{"compound": "first intermediate along the aqueous OH⁻-mediated breaking of the Si-Si bond in Si(OH)3-SiH(SiH3)2 (model cluster for silicon)", "system": "3 further explicit waters, etchant at 1 mol/L, associative path; at this point: adduct", "method": "ωB97M-V/SMD//B3LYP-D4", "Si-Si Wiberg bond order (bond to the leaving group)": 0.80, "IAO partial charge of the central Si [e]": 1.58, "q_IAO(leaving Si) [e]": -0.13}
{"compound": "the second intermediate in the aqueous cleavage of the Si-Si bond of SiH(OH)2-SiH3 (a cluster model of silicon) by water (helped by NH3)", "system": "3 further explicit waters, etchant at 1 mol/L, associative path; at this point: adduct", "method": "ωB97M-V/SMD//B3LYP-D4", "Si-Si Wiberg bond order (bond to the leaving group)": 0.87, "IAO partial charge of the central Si [e]": 1.27, "q_IAO(leaving Si) [e]": 0.24}
{"compound": "the second transition state in the aqueous cleavage of the Si-Si bond of Si(SiH3)2F-SiH3 (a cluster model of silicon) by water (helped by H3PO4)", "system": "3 further explicit waters, etchant at 1 mol/L, associative path; at this point: Si-Si breaks", "method": "ωB97M-V/SMD//B3LYP-D4", "Si-Si Wiberg bond order (bond to the leaving group)": 0.09, "IAO partial charge of the central Si [e]": 1.07, "q_IAO(leaving Si) [e]": -0.28}
{"compound": "intermediate in the aqueous cleavage of the Si-Si bond of Si(OH)-Si at a corner of a ten-atom cage cut from silicon and capped with H, as on a (111) face (a cluster model of silicon) by OH⁻", "system": "3 further explicit waters, etchant at 1 mol/L, associative path; at this point: adduct", "method": "ωB97M-V/SMD//B3LYP-D4", "Si-Si Wiberg bond order (bond to the leaving group)": 0.43, "IAO partial charge of the central Si [e]": 0.92, "q_IAO(leaving Si) [e]": -0.18}
{"compound": "the second transition state in the aqueous cleavage of the Si-Si bond of SiH3-SiH3 (a cluster model of silicon) by OH⁻", "system": "4 further explicit waters, etchant at 1 mol/L, associative path; at this point: Si-Si breaks", "method": "ωB97M-V/SMD//B3LYP-D4", "Si-Si Wiberg bond order (bond to the leaving group)": 0.35, "IAO partial charge of the central Si [e]": 0.88, "q_IAO(leaving Si) [e]": -0.19}
{"compound": "the third transition state in the aqueous cleavage of the Si-Si bond of SiF3-Si(OH)3 (a cluster model of silicon) by HF2⁻", "system": "3 further explicit waters, etchant at 1 mol/L, associative path; at this point: Si-Si breaks", "method": "ωB97M-V/SMD//B3LYP-D4", "Si-Si Wiberg bond order (bond to the leaving group)": 0.07, "IAO partial charge of the central Si [e]": 2.07, "q_IAO(leaving Si) [e]": 0.87}
{"compound": "first transition state in the aqueous oxidation of the Si-Si bond of SiF3-SiF3 (a cluster model of silicon) by HO2⁻", "system": "3 further explicit waters, etchant at 1 mol/L, multistep oxidation; at this point: Si-O forms", "method": "ωB97M-V/SMD//B3LYP-D4", "Si-Si Wiberg bond order (bond to the leaving group)": 0.83, "IAO partial charge of the central Si [e]": 1.62, "q_IAO(leaving Si) [e]": 1.65, "Wiberg bond index (WBI) for the incipient Si–O bond": 0.04}
{"compound": "third transition state in the aqueous oxidation of the Si-Si bond of SiF3-SiH2SiH3 (a cluster model of silicon) by HO2⁻", "system": "3 further explicit waters, etchant at 1 mol/L, multistep oxidation; at this point: Si-O breaks", "method": "ωB97M-V/SMD//B3LYP-D4", "Si-Si Wiberg bond order (bond to the leaving group)": 0.82, "IAO partial charge of the central Si [e]": 1.65, "q_IAO(leaving Si) [e]": 0.10}
{"compound": "first transition state of silicon etching in water, modelled as hydrolysis of the Si-Si bond of the cluster Si(OH)3-SiH(SiH3)2", "system": "3 further explicit waters, in pure water, associative path; at this point: Si-O forms", "method": "ωB97M-V/SMD//B3LYP-D4", "Si-Si Wiberg bond order (bond to the leaving group)": 0.88, "IAO partial charge of the central Si [e]": 1.55, "q_IAO(leaving Si) [e]": -0.07, "Wiberg bond index (WBI) for the incipient Si–O bond": 0.21}
{"compound": "the first transition state in the aqueous oxidation of the Si-Si bond of SiH(OH)2-SiH3 (a cluster model of silicon) by H2O2 with HF", "system": "3 further explicit waters, etchant at 1 mol/L, its parts already together, multistep oxidation; at this point: Si-O forms and H transfer", "method": "ωB97M-V/SMD//B3LYP-D4", "Si-Si Wiberg bond order (bond to the leaving group)": 0.91, "IAO partial charge of the central Si [e]": 1.19, "q_IAO(leaving Si) [e]": 0.31, "Wiberg bond index (WBI) for the incipient Si–O bond": 0.36}
{"compound": "third transition state in the aqueous cleavage of the Si-Si bond of SiF3-SiH2SiH3 (a cluster model of silicon) by F⁻", "system": "3 further explicit waters, etchant at 1 mol/L, associative path; at this point: Si-Si breaks", "method": "ωB97M-V/SMD//B3LYP-D4", "Si-Si Wiberg bond order (bond to the leaving group)": 0.12, "IAO partial charge of the central Si [e]": 2.03, "q_IAO(leaving Si) [e]": -0.35}
{"compound": "first transition state in the aqueous oxidation of the Si-Si bond of SiF3-SiH2PH2 (a cluster model of phosphorus-doped silicon) by peracetic acid", "system": "3 further explicit waters, etchant at 1 mol/L, multistep oxidation; at this point: Si-O forms and H transfer", "method": "ωB97M-V/SMD//B3LYP-D4", "Si-Si Wiberg bond order (bond to the leaving group)": 0.90, "IAO partial charge of the central Si [e]": 1.63, "q_IAO(leaving Si) [e]": 0.31, "Wiberg bond index (WBI) for the incipient Si–O bond": 0.24}